First-principles data

Task: estimate the PBEsol+D3(BJ) result for rhombohedral SnCu2Br6 [R-3].
Answer: volume 25 Å³ per atom

Task: estimate the GFN1-xTB (tight binding) result for Ga3AlAs3Sb [Amm2].
Answer: volume 25 Å³ per atom